crystal, space group, functional, remark, mixing energy relative to Sc₂O₃ and Y₂O₃ in the Pnma structure [meV atom⁻¹]
YScO3, Pmn21, LAK, doubtful: it includes the strain energy of another functional's geometry, 34.76